DFT results

Q: What does r²SCAN+SOC give for the (10-11) surface plane of ordered Ga0.4Al0.6 in No. 166 (7.5-Å-thick slab) (remark: doubtful)?
A: The DOS within ~0.2 eV of E_F is 0.305 states/eV per atom.

Task: estimate the r2SCAN result for HfZrSn2S8 in I-4m2.
Answer: V/N 23.7 Å³ per atom

Q: What does PBEsol give for KTbS2 in R-3m?
A: The net magnetization is 1.50 μB per atom.

Q: What does HSE06 give for a 2D slab of MoSe8Ti2Zr?
A: The workfunction is 5.71 eV.

Q: What does r²SCAN+D3(BJ) give for P substituting for O in La3SnO2 in I4/mmm (1 in 10)?
A: The DOS within ~0.4 eV of E_F is 0.356 states/eV per atom.

Task: estimate the rev-vdW-DF2 result for a neutral Se interstitial in Mg2Pb2Se3Te in P1 (32-atom cell, from the pure elements) (remark: doubtful: it includes the strain energy of another functional's geometry).
Answer: energy of formation 0.47 eV

Q: What does PBEsol give for the (110) surface plane of Al4LaY5 in No. 123 (7.5-Å-thick slab) (remark: doubtful: the cell's symmetry or starting geometry may have kept it from a lower structure)?
A: The surface energy per unit area is 1.19 J m⁻².

Task: estimate the PBEsol result for Ni-site Zn (Zn_Ni) in bunsenite (NiO) (1 in every 16 substituted) (remark: not the ground state; doubtful: two programs disagree under PBEsol).
Answer: DOS within ~0.4 eV of E_F 0.813 states/eV per atom, net spin magnetisation per cell 16.19 Bohr magnetons and largest local magnetic moment (spin contribution) 1.325 Bohr magnetons